DFT results

r2SCAN+rVV10 shifted to the HSE06 gap gives Na2NpI6 (space group R-3) a refractive index at 589 nm (E ⊥ c) of 2.21 and a n_c(589 nm) of 2.23.
r2SCAN gives Pd5In2Bi (space group I4/mmm) a hyperbolic bandwidth of 0.00 eV and a ⟨ε_2^inter⟩ (800–2500 nm) of 38.
r2SCAN gives ZrPdZn (space group Immm) a Drude plasma energy ħΩ_p of 4.57 eV, an RMS Fermi velocity of 4.86 ×10⁵ m/s, a product of resistivity and mean free path of 12.1 ×10⁻¹⁶ Ω m², a lowest Drude plasma frequency of 3.94 eV, a maximum Drude plasma frequency of 5.23 eV and a resistivity scaling figure of merit ρλ for the best axis of 9.45 ×10⁻¹⁶ Ω m².
r2SCAN predicts that Ta6NiRu5 (space group Immm) has a mean Ta Bader volume of 13.7 Å3, a mean Ni Bader volume of 13.5 Å3 and a mean Ru Bader volume of 18.1 Å3.